Computed values

formula & space group & method & ΔEf [eV atom⁻¹] \\
\hline
Pd3Bi2S2 & I213 & r2SCAN & -0.39 \\
Zn2GeSe4 & I-4 & r²SCAN+rVV10 & -0.60 \\
As6CuGaMgSn3 & P21, no. 4 & r²SCAN+rVV10 & -0.15 \\
Nb9O25V & I-4, no. 82 & r2SCAN & -2.86 \\
Re2Sc2Ta2W3 & I4/mmm, no. 139 & r2SCAN & -0.19 \\
As6Ir2Ni4Sr3 & Immm, no. 71 & r2SCAN & -0.71 \\
Co26Cu2Fe14Ga16GeNi4Ti & Pm, no. 6 & r2SCAN & -0.24 \\
Al2Sb2Sr4Te3 & P63/mmc, no. 194 & r²SCAN+rVV10 & -1.34 \\
ordered In2Se2.5S0.5 & C2/m, no. 12 & r²SCAN+rVV10 & -0.63 \\
GeN8RaSi5 & Cm, no. 8 & HSE06 & -1.07 \\
ClF6LaTi & P21/m, no. 11 & r2SCAN & -3.81 \\
Ag3Li5O12Sn4 & C2/m, no. 12 & r²SCAN+rVV10 & -1.73 \\
BiKMg2Te & Pnma, no. 62 & HSE06+D3 & -0.71 \\
KTlBa5Nb8O26 & P4/mmm & r2SCAN & -2.97 \\
Ca5Ge3La & Imm2, no. 44 & r2SCAN & -0.70 \\
BiIrPd2SbTe & Pnma, no. 62 & PBEsol & -0.28 \\